Computed values

## cubic diamond (C), complex formed by boron at a substitutional site and oxygen at a substitutional site, charge 0, spin 1/2, about Cs symmetry, nucleus: C with 4 C at 1.53 to 1.54 Å, 3.71 Å from the atom with the most spin, mean of 2 alike
r2SCAN on HSE06 geometries results
remark: in a test radical the isotropic part was over 25% off the all-electron value
isotropic ¹³C hyperfine coupling a: 12.5 MHz
axial ¹³C hyperfine coupling b (A∥ = a + 2b): 1.47 MHz